First-principles data

formula	method	remark	result	lab value
HfSe3(101)/WO3(001) heterojunction, fit 2	r2SCAN+rVV10 with HSE06 band edges	-	valence offset (film less substrate) 2.00 eV; conduction offset (film less substrate) 1.17 eV	-
rhombohedral LaAlO3(10-11) covered by MoP(0001), fit 4	r2SCAN+rVV10	-	shortest distance across 2.12 Å; interface dipole 1.04 eV	-
P-43n Ag3PO4(100) on P63/mmc SrCuAs(10-10)	r2SCAN+rVV10	-	work of separation 1.81 J/m²; shortest distance across 2.11 Å; interface dipole 2.15 eV	-
Fm-3m Ag(100) on P4/nmm CaHI(001), fit 2	r2SCAN+rVV10	this method failed a lab check: work of separation	work of separation 0.377 J/m²	-
monoclinic ZrO2(111) covered by LaCuO2(01-12)	r2SCAN+rVV10	-	work of separation 1.39 J/m²; shortest distance across 2.11 Å; interface dipole -1.48 eV	-
SnO/WSSe van der Waals heterostructure	r2SCAN+rVV10	-	binding energy 13.3 meV/Å²; spacing 3.81 Å; interface dipole -0.0189 eV	-
interface between Pt(111) and Sr-terminated SrHfO3(101)	r2SCAN+rVV10	this method failed a lab check: a work of adhesion's change between two substrates	work of separation 1.23 J/m²; work of adhesion (at most twice the metal's surface energy) 1.23 J/m²; contact angle 114 degrees	-
AlSb/GaSb on GaSb(110)	HSE06+SOC	-	electron barrier from the first layer into the second -0.413 eV; hole barrier from the first layer into the second -0.422 eV; computed first layer's gap 1.43 eV; computed second layer's gap 0.598 eV	the interface of GaSb with AlSb: conduction band offset 0.51 eV (in size, (100) face, AlSb on GaSb(100), photoemission), valence band offset 0.4 eV (in size)